Computed values

| compound | system | method | remark | electric quadrupole coupling constant C_Q of the O-17 nucleus [MHz] |
|---|---|---|---|---|
| a-InGaZnO4 cooled at a rate of 270 × 10¹² K/s | O atom (bonded to 2 Ga and 1 Zn; 1.97 Å from the defect) at interstitial H (charge -1; as a hydroxyl; nearest metals Zn at 2.4 Å, Ga at 2.4 Å, Ga at 2.5 Å, In at 2.7 Å and Zn at 2.7 Å) | LAK on r2SCAN geometries | such values missed their lab check; a learned potential made the glass; the structure isn't a minimum in HSE06; it may ionize in a larger cell; metals trap two of the electrons, and in HSE06 such forms are almost never as stable as charge +1 | 4.69 |